Simulation summary

| Compound | Method | Result |
|---|---|---|
| 4H SiC(10-10) on top of AlGaN2(110) [Pmc21] [wurtzite (10-10)], coincidence cell 3 | r2SCAN+rVV10 | ideal work of separation (W_sep) 2.73 J m-2; closest atomic contact across the interface 1.69 Å; interface dipole (ID) 1.03 eV |
| PtSe2(0001) [P-3m1] on top of W(111) [Im-3m], coincidence cell 3 | r2SCAN+rVV10 | ideal work of separation (W_sep) 2.21 J m-2; closest atomic contact across the interface 2.43 Å; work function of PtSe2 minus that of W 0.777 eV |